Calculated properties

Q: What does r2SCAN meta-GGA give for Mg2RuPt9 in P4/mmm?
A: The density of states within about 0.4 eV of the Fermi level is 0.927 states/eV per atom.

Q: What does HSE06 hybrid DFT give for the (100) facet of Ba3Rh in Cmcm (d_slab = 10.6 Å)?
A: The calculated band gap is 0.0 eV.

Task: estimate the r2SCAN meta-GGA result for VMnFeCo in F-43m (remark: doubtful).
Answer: density of states within about 0.2 eV of the Fermi level 0.308 states/eV per atom, mean Fermi velocity 4.374 10⁵ m/s, spin polarisation near the Fermi level 72.85 % and largest spin moment on one atom 3.139 μB

Task: estimate the SevenNet-l3i5 (machine-learned potential) result for a chlorine atom occupying a phosphorus lattice site (Cl_P) (next to 3 Ta and 3 W) in TaW2MoP4 in P-6m2 (1-in-16 replacement).
Answer: substitution energy 2.3 eV

Task: estimate the PET-OMAD-S (machine-learned potential) result for Y2Sn3Si in C222_1.
Answer: highest zone-centre vibration of the computed cell 325.3 cm⁻¹

When undoped TaNO (P21/c) is measured, the band gap is 2.5 eV.
Q: What does GW (G0W0 from r²SCAN) give for Al substituting for Ta in beta-TaNO in P21/c (1 in 8)?
A: The calculated widest gap near the Fermi level is 2.437 eV and the calculated gap between filled and empty levels is 2.437 eV.

Q: What does PBEsol+U give for K3NaFe2O8 in P-3m1?
A: The largest spin moment on one atom is 1.640 μB.

Q: What does DFT (PBEsol) give for ZrTi3Pt4Pd8 in I4/mmm (remark: doubtful: the average over energy may be far from the value at the Fermi level itself, and can even change the other way)?
A: The density of states within about 0.4 eV of the Fermi level is 0.615 states/eV per atom.

Q: What does PET-MAD-S 1.6 (machine-learned potential) give for K2N2Cl in C2/m?
A: The formation energy is -1.0 eV per atom.

Q: What does HSE06 hybrid DFT give for a gallium atom occupying a zinc lattice site (Ga_Zn) in HfIr2Zn in Fm-3m (1-in-8 replacement) (remark: doubtful)?
A: The density of states within about 0.4 eV of the Fermi level is 0.269 states/eV per atom.

Q: What does r2SCAN meta-GGA give for AuInBi in P6_3mc?
A: The density of states within about 0.2 eV of the Fermi level is 0.459 states/eV per atom, the shear modulus (Hill average) is 5.72 GPa, the Young's modulus (Hill average) is 16.61 GPa, the elastic constant C11 is 69.63 GPa, the elastic constant C12 is 56.53 GPa and the elastic constant C13 is 50.03 GPa.

Q: What does optB88-vdW give for a neutral iridium vacancy defect (Vac_Ir) (site 2 of 3) in Sr2Ir4InGe3 in P-4m2 (relative to the pure elements, supercell of 30 atoms) (remark: doubtful: it includes the strain energy of another functional's geometry)?
A: The formation energy is 1.1 eV.

Task: estimate the HSE06 hybrid DFT result for Fe4CoGa in Cm.
Answer: formation energy -0.2 eV per atom

Q: What does DFT (PBEsol) give for Mn2Rh3Si in Cmmm?
A: The lattice constant a is 4.191 Å, the lattice constant b is 12.61 Å, the lattice constant c is 5.978 Å, the density is 9.394 g/cm³, the mean distance to the nearest neighbour is 2.533 Å and the shortest distance between two atoms is 2.490 Å.

Task: estimate the DFT (PBEsol) result for a cadmium atom occupying a zinc lattice site (Cd_Zn) in AgZnGa in I4mm (1-in-9 replacement).
Answer: substitution energy 0.2 eV

Q: What does DFT (PBEsol) give for the (100) surface of UAs2 in P4/nmm (5.9 Å film)?
A: The work function is 3.8 eV.

Q: What does r²SCAN+SOC give for RuIr in P-6m2 (remark: doubtful: it includes the strain energy of another functional's geometry)?
A: The formation energy is 0.0 eV per atom.

Q: What does HISS give for MgVI4 in P2/m?
A: The calculated band gap is 4.4 eV.

Q: What does r²SCAN+SOC give for a silver atom occupying a nickel lattice site (Ag_Ni) (next to 6 Au, 2 In and 3 Ni) in Ni2AuIn2 in P3m1 (1-in-12 replacement)?
A: The density of states within about 0.4 eV of the Fermi level is 0.508 states/eV per atom.

Q: What does PBEsol+U give for the (100) facet of ScInCrF6 in C2 (d_slab = 11.6 Å)?
A: The magnetic moment is 0.4 μB per atom.

Q: What does r2SCAN meta-GGA give for a neutral scandium vacancy defect (Vac_Sc) in Sc3ZnO in Pm-3m (40-site supercell)?
A: The density of states within about 0.4 eV of the Fermi level is 0.485 states/eV per atom.

Q: What does MACE-MPA-0 (machine-learned potential) give for a zinc atom occupying a palladium lattice site (Zn_Pd) (site 2 of 4) in Pd9AgBi2 in P4/mmm (1-in-18 replacement)?
A: The substitution energy is -0.3 eV.

Task: estimate the TASK result for the (100) facet of Ba2CdAsBi in Cmc2_1 (d_slab = 9.4 Å).
Answer: calculated band gap 1.3 eV

Task: estimate the DFT (PBEsol) result for a neutral scandium vacancy defect (Vac_Sc) (site 4 of 4) in YSc4InN6 in Pm (24-site supercell) (remark: doubtful).
Answer: net spin moment of the cell 0.313 μB and largest spin moment on one atom 0.201 μB

Task: estimate the HSEsol+SOC result for a sheet of BiSb2GaSe6 in Cm (3 layers).
Answer: calculated band gap 0.7 eV

Q: What does DFT (PBEsol) give for a neutral magnesium vacancy defect (Vac_Mg) in Mg3Y3PdCuAl in P3 (27-site supercell)?
A: The density of states within about 0.4 eV of the Fermi level is 0.768 states/eV per atom.

Task: estimate the HSE06 hybrid DFT result for an iron atom occupying a palladium lattice site (Fe_Pd) in Pd3In in Pm-3m (1-in-24 replacement).
Answer: density of states within about 0.4 eV of the Fermi level 0.359 states/eV per atom, spin polarisation near the Fermi level -5.19 %, net spin moment of the cell 4.155 μB and largest spin moment on one atom 3.639 μB

Q: What does DFT (PBEsol) give for the (010) facet of CuCd2InSe4 in Cm (d_slab = 8.4 Å)?
A: The surface energy is 0.3 J/m².

Q: What does r2SCAN meta-GGA give for In8N2As4BiSb in Cm?
A: The formation energy is 0.0 eV per atom.

Task: estimate the PET-OMat-S (machine-learned potential) result for a magnesium atom occupying a silicon lattice site (Mg_Si) in chalcopyrite ZnSiP2 in I-42d (1-in-10 replacement).
Answer: substitution energy 1.2 eV

Task: estimate the r²SCAN+rVV10 result for the (101) facet of ScTi2Co3 in P4/mmm (d_slab = 11.3 Å) (remark: doubtful).
Answer: calculated band gap 0.0 eV

Q: What does r2SCAN meta-GGA give for SrCuMnTe3 in P21/m?
A: The density of states within about 0.4 eV of the Fermi level is 0.411 states/eV per atom, the spin polarisation near the Fermi level is 78.39 % and the largest spin moment on one atom is 4.039 μB.